Formula; Space group; Functional; Average volume per atom [Å³/atom]
In2V3TiC2; P3m1; HSE06; 13.4